* CdTe (F-43m), in tension along [221], other stresses relaxed: r²SCAN lateral strain ε<sub>lat</sub> normal to the plane containing the load axis and [1-10] at 1% longitudinal tensile strain -0.5 %, lateral strain ε<sub>lat</sub> normal to the plane containing the load axis and [1-10] at 2.5% longitudinal tensile strain -1.4 %, lateral strain ε<sub>lat</sub> normal to the plane containing the load axis and [1-10] at 5% longitudinal tensile strain -2.9 %, lateral strain ε<sub>lat</sub> normal to the plane containing the load axis and [1-10] at 7.5% longitudinal tensile strain -4.4 %, lateral strain ε<sub>lat</sub> normal to the plane containing the load axis and [1-10] at 10% longitudinal tensile strain -6.0 %, lateral strain ε<sub>lat</sub> normal to the plane containing the load axis and [1-10] at 12.5% longitudinal tensile strain -7.9 %
* PtAl<sub>2</sub> (Fm-3m), fluorite-type structure, under a constant hydrostatic pressure of 4 GPa, in tension along [100], other stresses relaxed, stress and strain counted from the hydrostatic state: r²SCAN (remark: past the first instability in r2SCAN) lateral strain ε<sub>lat</sub> normal to the plane containing the load axis and [010] at 40% longitudinal tensile strain -11.4 %, lateral strain ε<sub>lat</sub> normal to the plane containing the load axis and [010] at 42.5% longitudinal tensile strain -11.7 %, lateral strain ε<sub>lat</sub> normal to the plane containing the load axis and [010] at 45% longitudinal tensile strain -12.0 %, lateral strain ε<sub>lat</sub> normal to the plane containing the load axis and [010] at 47.5% longitudinal tensile strain -12.4 %, lateral strain ε<sub>lat</sub> normal to the plane containing the load axis and [010] at 50% longitudinal tensile strain -12.7 %, lateral strain ε<sub>lat</sub> normal to the plane containing the load axis and [010] at 52.5% longitudinal tensile strain -13.0 %
* Hf (P63/mmc), in tension along [2-1-10], other stresses relaxed: r²SCAN lateral strain ε<sub>lat</sub> normal to the plane containing the load axis and [0001] at 1% longitudinal tensile strain -0.3 %, lateral strain ε<sub>lat</sub> normal to the plane containing the load axis and [0001] at 2.5% longitudinal tensile strain -0.8 %, lateral strain ε<sub>lat</sub> normal to the plane containing the load axis and [0001] at 5% longitudinal tensile strain -1.6 %, lateral strain ε<sub>lat</sub> normal to the plane containing the load axis and [0001] at 6.2% longitudinal tensile strain -2.2 %, lateral strain ε<sub>lat</sub> normal to the plane containing the load axis and [0001] at 6.9% longitudinal tensile strain -2.5 %, lateral strain ε<sub>lat</sub> normal to the plane containing the load axis and [0001] at 7.5% longitudinal tensile strain -2.7 %
* ZrN (Fm-3m), in tension along [111], other stresses relaxed: r²SCAN transverse strain ε_[1-10] under an applied tensile strain of 1% -0.3 %, transverse strain ε_[1-10] under an applied tensile strain of 2.5% -0.7 %, transverse strain ε_[1-10] under an applied tensile strain of 5% -1.3 %, transverse strain ε_[1-10] under an applied tensile strain of 7.5% -1.9 %, transverse strain ε_[1-10] under an applied tensile strain of 10% -2.4 %, transverse strain ε_[1-10] under an applied tensile strain of 12.5% -2.8 %
* TaC (Fm-3m), in tension along [111], other stresses relaxed: r²SCAN (remark: past the first instability in r2SCAN) transverse strain ε_[1-10] under an applied tensile strain of 12.5% -2.7 %, transverse strain ε_[1-10] under an applied tensile strain of 15% -3.0 %, transverse strain ε_[1-10] under an applied tensile strain of 17.5% -3.4 %, transverse strain ε_[1-10] under an applied tensile strain of 20% -3.8 %, transverse strain ε_[1-10] under an applied tensile strain of 22.5% -4.2 %, transverse strain ε_[1-10] under an applied tensile strain of 25% -4.5 %
* SiO<sub>2</sub> (P4<sub>2</sub>/mnm), rutile-type structure, in tension along [110], other stresses relaxed: r²SCAN lateral strain ε<sub>lat</sub> normal to the plane containing the load axis and [001] at 1% longitudinal tensile strain 0.1 %, lateral strain ε<sub>lat</sub> normal to the plane containing the load axis and [001] at 2.5% longitudinal tensile strain 0.2 %
* Pt (Fm-3m), in tension along [100], other stresses relaxed: r²SCAN (remark: a lower, probably false magnetic state was set aside) lateral strain ε<sub>lat</sub> normal to the plane containing the load axis and [010] at 1% longitudinal tensile strain -0.4 %, lateral strain ε<sub>lat</sub> normal to the plane containing the load axis and [010] at 2.5% longitudinal tensile strain -1.0 %, lateral strain ε<sub>lat</sub> normal to the plane containing the load axis and [010] at 5% longitudinal tensile strain -1.9 %
* SiC (P6<sub>3</sub>mc), 6H polytype, in tension along [2-1-10], other stresses relaxed: r²SCAN transverse strain ε_[0001] under an applied tensile strain of 1% -0.1 %, transverse strain ε_[0001] under an applied tensile strain of 2.5% -0.2 %, transverse strain ε_[0001] under an applied tensile strain of 5% -0.4 %, transverse strain ε_[0001] under an applied tensile strain of 7.5% -0.6 %, transverse strain ε_[0001] under an applied tensile strain of 10% -0.8 %, transverse strain ε_[0001] under an applied tensile strain of 12.5% -1.0 %
* ZrB<sub>2</sub> (P6/mmm), AlB2-type structure, in tension along [0001], other stresses relaxed: r²SCAN transverse strain ε_[2-1-10] under an applied tensile strain of 1% -0.2 %, transverse strain ε_[2-1-10] under an applied tensile strain of 2.5% -0.5 %, transverse strain ε_[2-1-10] under an applied tensile strain of 5% -0.8 %, transverse strain ε_[2-1-10] under an applied tensile strain of 7.5% -1.2 %, transverse strain ε_[2-1-10] under an applied tensile strain of 10% -1.5 %, transverse strain ε_[2-1-10] under an applied tensile strain of 12.5% -1.8 %
* CoAl (Pm-3m), in compression along [110], other stresses relaxed: r²SCAN (remark: run without spin, though a magnetic state lies lower at the highest stress) ε<sub>trans</sub> (⊥ load, ⊥ [001]) at ε<sub>axial</sub> = −0.8% 0.1 %, ε<sub>trans</sub> (⊥ load, ⊥ [001]) at ε<sub>axial</sub> = −2% 0.1 %, ε<sub>trans</sub> (⊥ load, ⊥ [001]) at ε<sub>axial</sub> = −4% 0.2 %, ε<sub>trans</sub> (⊥ load, ⊥ [001]) at ε<sub>axial</sub> = −6% 0.2 %, ε<sub>trans</sub> (⊥ load, ⊥ [001]) at ε<sub>axial</sub> = −8% 0.2 %, ε<sub>trans</sub> (⊥ load, ⊥ [001]) at ε<sub>axial</sub> = −10% 0.2 %
* Cu (Fm-3m), ordered alloy with As on 1 of 16 Cu sites, neutral Cu15As cell of symmetry Im-3m, in tension along [110], other stresses relaxed: r²SCAN transverse strain ε_[001] under an applied tensile strain of 10% -10.0 %
* NiAl (Pm-3m), in tension along [221], other stresses relaxed: r²SCAN (remark: past the first instability in r2SCAN) lateral strain ε<sub>lat</sub> normal to the plane containing the load axis and [1-10] at 10% longitudinal tensile strain -4.2 %, lateral strain ε<sub>lat</sub> normal to the plane containing the load axis and [1-10] at 12.5% longitudinal tensile strain -5.0 %, lateral strain ε<sub>lat</sub> normal to the plane containing the load axis and [1-10] at 15% longitudinal tensile strain -5.9 %, lateral strain ε<sub>lat</sub> normal to the plane containing the load axis and [1-10] at 17.5% longitudinal tensile strain -6.8 %, lateral strain ε<sub>lat</sub> normal to the plane containing the load axis and [1-10] at 20% longitudinal tensile strain -7.6 %, lateral strain ε<sub>lat</sub> normal to the plane containing the load axis and [1-10] at 22.5% longitudinal tensile strain -8.5 %